{"compound": "Ba2Cd2As2O", "space_group": "P63/mmc", "method": "r2SCAN+rVV10", "enthalpy of formation [eV per atom]": -1.39}
{"compound": "intermetallic Sr3Mg2Au4", "space_group": "C2/m", "method": "DFT-r2SCAN", "minimum magnesium–gold bond distance d_min [Å]": 2.74, "minimum strontium–gold bond distance d_min [Å]": 3.16}